First-principles data

Mn2SiWO7 (Cm)
functional: RPBE
calculated band gap: 0.98 eV

AlGa4InAs6 (R3)
functional: HSE06@PBE
calculated band gap: 1.07 eV

Al3P2As (C222)
functional: HSE06@PBE
calculated band gap: 2.03 eV

NbBiLi2O6 (P4/m), external pressure of 16 GPa
functional: DFT-PBE
calculated band gap: 0.59 eV

B1 AgBr, +1% biaxial strain parallel to (111), zero out-of-plane strain
functional: GW (G₀W₀@LDA)
calculated band gap: 1.87 eV
lab value: unstrained AgBr (Fm-3m): band gap = 2.68 eV (indirect)

ordered MgS0.5Se0.5 (P-4m2), ε = +1.6% along [001], all other strain components zero
functional: GW (G₀W₀@PBE)
calculated band gap: 4.19 eV

Cd2STe (P3m1), +3% biaxial strain in the (0001) plane, other dimensions held
functional: B3LYP
calculated band gap: 1.10 eV

ordered AlP0.5Sb0.5 (R3m)
functional: HSE06@PBE
calculated band gap: 0.98 eV

ordered Hf0.5Zr0.5Se2, free-standing 2D crystal
functional: DFT-HSE06
calculated band gap: 0.98 eV

brookite (TiO2), +1.8% shear deformation between [010] and [001]
functional: DFT-HSE06
calculated band gap: 3.80 eV
lab value: unstrained TiO2 (brookite, Pbca): band gap = 3.2 eV (approximate)

ordered PtNiGe0.5Si1.5 (Pm), uniaxially strained by -1% along [100]
functional: DFT-PBEsol
calculated band gap: 0.00 eV

ZrTiFe2H2 (Amm2)
functional: DFT-PBEsol
calculated band gap: 0.00 eV